DFT results

Crystal & Symmetry & System & Method & Remark & Result \\
\hline
gas-phase dissociation SiCl3(OMe)⁻ → SiCl3⁻ + OCH3 & - & - & ωB97M-V//ωB97X-D3(BJ) & not checked against measurements & E$_{diss}$ at 0 K 2.32 eV \\
cubic In$_2$O$_3$ & - & vacancy–H defect pair (V$_{\mathrm{O}}$–H$_{\mathrm{i}}$), spin magnetic moments of 1 and 0 μB in charge states +2 and +1, respectively, metastable in charge state +2 & HSE06 & one charge is never the lowest (negative U); the pair isn't bound at some charges; one vibration describes it poorly; the host also self-traps holes; from an extrapolated curve; such barriers missed their lab check, and real ones can be far lower & Marcus activation energy for hole capture by the defect in charge state +1 0.02 eV \\
monoclinic HfO$_2$ & - & C atom occupying an O lattice site (CO), threefold-coordinated O site, -2 charge state & r²SCAN & - & C displacement from the ideal lattice site 0.26 Å \\
IrO(CH$_2$CHCH$_2$)* → Ir(CH$_2$CHCH$_2$)* + O* on Ir(111) & - & - & RPBE//rev-vdW-DF2 & - & E$_a$ from the adsorbed reactant 0.33 eV \\
clean TiN(100) & - & reaction MoO2Cl2 → MoO2Cl* + Cl* at a full inhibitor layer of 1-hexyne (bound by BuCCH → C6H9* + ½ H2; 5.6 per nm²), surface cell area 1.78 nm² & r2SCAN+rVV10 & not checked against measurements & adsorbed-product state energy with respect to the isolated reactants -2.77 eV \\
hydroxylated monoclinic ZrO$_2$($\bar{1}$11) facet bearing 4.5 bridging OH groups per square nanometer & - & reaction HfCpCl3 → Hf(C5H5)Cl2* + Cl* (HfCpCl3 = trichloro(cyclopentadienyl)hafnium), 1.33 nm² supercell, gas pressure 10 Pa & transition-state theory on HSE06-D3(BJ)//r2SCAN+rVV10 & r2SCAN+rVV10 missed its lab check on sticking probabilities & lg(k$_{rev}$/s⁻¹), T = 250 °C 2.8 \\
methyl-terminated OSG (SiCOH) with Me/Si = 1.0 (Si$_{22}$C$_{22}$O$_{33}$H$_{66}$ cell) & - & one Ne atom, site of lowest insertion energy in one supercell, nearest atom of the unperturbed glass 2.48 Å from its center, tightest contact Ne–H 2.69 Å & r2SCAN on r2SCAN+rVV10 geometries & not checked against measurements; the glass is a bond-switching model & incorporation energy E$_{inc}$ (free-gas reference, negative means bound) -0.05 eV \\
gas-phase dissociative electron attachment e⁻ + ZnEt(nPr) → ZnEt⁻ + nPr & - & - & r2SCAN-D4//ωB97X-D3(BJ) & not checked against measurements & thermochemical onset at 0 K 1.93 eV \\
the gas-phase dissociative ionization e⁻ + EtCHO → CH2CHO + CH3⁺ + 2 e⁻ & - & parent molecule: propanal & CCSD(T)//ωB97X-D3(BJ) & - & thermochemical onset at 0 K 13.34 eV \\
gas-phase DEA channel Ir(CO)(PF$_3$) + e⁻ → Ir(CO) + PF$_3$⁻ & - & - & ωB97M-V//ωB97X-D3(BJ) & not checked against measurements & thermochemical onset at 0 K 2.20 eV \\
gas-phase dissociative electron attachment e⁻ + BBr3(NCMe) → BBr2(NCMe) + Br⁻ & - & NCMe: acetonitrile & CCSD(T)//ωB97X-D3(BJ) & not checked against measurements & thermochemical onset at 0 K -0.25 eV \\
hafnium silicide (HfSi) & Pnma, orthorhombic & 0.2 at.% Hf-rich & r2SCAN + dilute-defect thermodynamics & this method missed its lab check on diffusion in compounds; a lower path may exist & E$_a$ = E$_f$ + E$_m$ for diffusion along [010] mediated by Si antisite-vacancy pairs at 300 °C, effective value 14.43 eV; apparent activation energy for b-axis diffusion at 300 °C, Hf interstitial mechanism, formation plus migration 7.74 eV \\
gas-phase dissociative ionization e⁻ + InMe2(OAc) → InMe(OAc) + CH3⁺ + 2 e⁻ & - & - & ωB97M-V//ωB97X-D3(BJ) & not checked against measurements & thermochemical onset at 0 K 12.55 eV \\
dissociative ionization of gaseous NbOF$_3$ into NbF$_3$ + O⁺ + 2 e⁻ by electron impact & - & - & r2SCAN-D4//ωB97X-D3(BJ) & not checked against measurements; a ground state's spin is unsure & thermochemical onset at 0 K 21.61 eV \\
gallium zinc oxide (amorphous, 2 Ga per 1 Zn) & - & O atom (bonded to 3 Ga; 3.86 Å from the defect) at interstitial H (charge -1; as a hydroxyl; nearest metals Ga at 2.5 Å, Ga at 2.5 Å, Zn at 2.6 Å, Zn at 2.7 Å and Ga at 3.1 Å) & r²SCAN & such values missed their lab check; a learned potential made the glass; metals trap two of the electrons, and in HSE06 such forms are almost never as stable as charge +1; includes a lasting rearrangement of the glass & ¹⁷O NMR quadrupolar coupling parameter C_Q 5.41 MHz; EFG tensor asymmetry 0.38 \\
pristine Mo(110) compared with an amorphous Si$_3$N$_4$ surface carrying 4.3 NH$_2$ and 4.3 NH groups per nm² & - & initial uptake of MoCl5 after the inhibitor butyl(dimethylamino)dimethylsilane (100 Pa; a full layer wherever it stays), precursor partial pressure 10 Pa & transition-state theory on r2SCAN+rVV10 (no better than guessing on published processes) & this method missed its lab check on sticking probabilities; first steps on ideal surfaces, not a film's selectivity; one patch of a glass that a learned potential made; the slab has a lower form; this approach missed its lab check on selectivity; uptake on Mo(110) is rough; uptake on Si3N4 may be too high & log10 of the ratio of the uptake rate on Mo(110) to that on Si$_3$N$_4$ at 250 °C 0.0; log10 of the ratio of the uptake rate on Mo(110) to that on Si$_3$N$_4$ at 400 °C 0.1; log10 of the ratio of the uptake rate on Mo(110) to that on Si$_3$N$_4$ at 550 °C 0.5 \\
polar Pca2₁ phase of Hf$_{0.5}$Zr$_{0.5}$O$_2$ with 12.5 cat.% B and compensating vacancies on 3.12% of O sites & - & fully relaxed, single Hf$_{14}$Zr$_{14}$B$_4$O$_{62}$ SQS & r2SCAN+rVV10 & - & density ρ 7.477 g/cc; effective IR-active phonon frequency 305 cm^-1 \\
h-BN & P6$_3$/mmc, hexagonal & vacancy–H defect pair (V$_{\mathrm{N}}$–H$_{\mathrm{i}}$), at the measured lattice, charge -1, spin 1/2, about Cs symmetry, nucleus: H with 1 B at 1.17 Å, part of the defect, 2.28 Å from the atom with the most spin & HSE06 & - & ¹H Fermi contact coupling 1.31 MHz; electron–nuclear dipolar coupling A$_{dip}$ of ¹H (A∥ = A$_{iso}$ + 2A_dip) 3.93 MHz; atomic spin population (Voronoi partitioning) 0.040 electrons; p-orbital spin population in the atom's PAW sphere 0.002 electrons \\
CH2NC(CH3)NC adsorbed on Ni(111) & - & - & r2SCAN+rVV10//rev-vdW-DF2 & the same calculation in rev-vdW-DF2 missed its lab check & E$_f$ [CH$_4$(g)/NH$_3$(g)/H$_2$(g) reference] 5.63 eV \\
gas-phase reaction SiCl3(CH2CH2CH3) + SiH3OH → SiCl2(OSiH3)(CH2CH2CH3) + HCl & - & second reactant: a molecular model of a lone silanol, in its smallest model; surface modeled: silica & ωB97X-D3(BJ) & - & length of the reacting Si–Cl bond in the first reactant 2.04 Å; first-reactant Mayer bond order for the Si–Cl bond that undergoes reaction 1.20; Hirshfeld partial charge on the Si atom of the first reactant 0.36 e; r(H-O) for the reacting bond of reactant 2 0.96 Å; Mayer bond order of the second reactant's reacting hydrogen–oxygen bond 0.94 \\
an isolated pair of neutral Cr and As atoms & - & lowest electronic state found, head-on collision, by centre-of-mass energy & scalar-relativistic Hartree-Fock & not checked against measurements & classical turning point at 1 eV 2.077 Å; classical turning point at 3 eV 1.881 Å; classical turning point at 10 eV 1.598 Å; classical turning point at 30 eV 1.308 Å; classical turning point at 100 eV 1.027 Å; classical turning point at 300 eV 0.781 Å \\
2-atom In cluster on H-covered Si(100)-(2×1), each dimer atom bearing one H & - & putative global minimum, unreacted with the surface & rev-vdW-DF2 & the same calculation in r2SCAN+rVV10 missed its lab check; rests on an intact structure that is metastable against reacting with the surface; the flat form isn't level & island binding energy per atom with respect to well-separated adatoms (> 0 if bound) 0.23 eV; E_(N−1) + E$_1$ − E$_N$ (adsorbed clusters and isolated adatom) 0.46 eV; E$_b$ = (E$_{slab}$ + n E$_{atom}$ − E$_{cluster}$/slab)/n 1.33 eV \\
La substituting for Hf in a Ti$_3$AlC(001)/monoclinic HfO$_2$(001)/Ti$_3$AlC(001) stack & - & 2.8 Å from the electrode's outer plane at interface 1, at a site bonded to 6 O, 7.5×10¹³ per cm² & r²SCAN & one site in one model; far spins add noise; not checked against measurements & defect formation energy with E$_F$ fixed at the electrode's Fermi level and bulk dhcp La and hcp Hf as reservoirs -0.57 eV \\
amorphous Al$_2$O$_3$ surface with OH groups at a density of 7.2 nm⁻², following the adsorption step Ru(DMBD)(CO)$_3$ → Ru(DMBD)(CO)$_2$* + CO & - & H2 adsorbed, surface cell area 1.11 nm² & ωB97M-V//r2SCAN+rVV10 & not checked against measurements; one patch of a glass that a learned potential made; the slab has a lower form & energy change on adsorption of the intact molecule (negative if bound) -0.12 eV \\
zinc-blende SiC & - & H interstitial (H$_{\mathrm{i}}$), q = -1, no scattering by free electrons or holes & HSE06 (partly with r2SCAN force constants) + T-matrix and Boltzmann transport & the same calculation in r2SCAN missed its lab check on dopants that give free carriers; the defect's scattering is probably a little low; may not be converged in the phonon mesh & number density of defects degrading the 300 K lattice thermal conductivity by 10% 1e+19 cm⁻³; number density of defects degrading the 300 K lattice thermal conductivity by 50% 2.7e+20 cm⁻³ \\
gaseous AsCl2(NCO)⁺ & - & doublet, cation of: dichloro(isocyanato)arsine & ωB97X-D3(BJ) & - & Hirshfeld spin population on the isocyanato ligand 0.20 \\
C & Fd$\bar{3}$m, cubic & substitutional Nb impurity (NbC), charge state -1, 2 unpaired electrons & PBEsol (partly with r2SCAN force constants) + T-matrix & not checked against measurements; leaves out scattering by the defect's spin or reorientation; from a small supercell, whose images affect the defect strongly & frequency of resonant phonon scattering 4.7 THz \\
BPSG with an atomic ratio B:P:Si = 3:2:14 (modeled as Si$_{28}$B$_6$P$_4$O$_{75}$) & - & reaction P=O + H2O → P(OH)-OH of one molecule with one P=O bond, at one 1.45 Å bond picked as typical, with the attacked P bonded to O at 1.45, O at 1.57, O at 1.57 and O at 1.58 Å, and the double bond's O to P at 1.45 Å, the 2nd of 2 such, with the molecule beside it, before it reacts & r2SCAN+rVV10 & the glass is a bond-switching model & net charge on the attacked P by Bader partitioning 3.76 e; atoms-in-molecules (AIM) charge of the double bond's oxygen -1.47 e; Bader charge of the molecule-derived O -1.27 e; Bader effective charge of the H atom that undergoes transfer 0.65 e \\
indium zinc oxide (amorphous, 2 In per 1 Zn) & - & In atom (bonded to 6 O at 2.15 to 2.34 Å), undefected host, quenched structure no. 2 & r2SCAN with semicore states & such values missed their lab check, which had only other elements; a learned potential made the glass & ¹¹⁵In C_Q -144 MHz \\
InGaZnO4 (R3m) with Zr on 25% of the In sites (3.1×10²¹ cm⁻³) & - & crystal with Ga and Zn in separate layers, periodic array of neutral dopants, at the undoped r2SCAN lattice, no spin-orbit coupling & HSE06 on r2SCAN geometries & this method missed its lab check & theoretical E$_g$(doped) − E$_g$(undoped), taken between host-like band edges -0.068 eV \\
glassy InGaZnO$_4$ & - & O atom (bonded to 3 In and 1 Ga; to 2 In and 1 Ga without the defect; 3.35 Å from the defect) at interstitial H (charge -1; as a hydroxyl; nearest metals Zn at 2.3 Å, Ga at 2.5 Å, Zn at 2.8 Å, Ga at 2.9 Å and Ga at 3.2 Å) & r²SCAN & such values missed their lab check; a learned potential made the glass; it may ionize in a larger cell; metals trap two of the electrons, and in HSE06 such forms are almost never as stable as charge +1; includes a lasting rearrangement of the glass & ¹⁷O NMR quadrupolar coupling parameter C_Q 4.28 MHz; EFG tensor asymmetry 0.22 \\
SiOC(CH$_3$)(CHC(CH$_3$)(O)) surface species on Ru(0001) & - & - & optB88-vdW//rev-vdW-DF2 & the same calculation in rev-vdW-DF2 missed its lab check; some starts fell apart, so it may be short-lived & formation energy with CH$_4$(g), H$_2$O(g), SiH$_4$(g) and H$_2$(g) as reference species 2.45 eV \\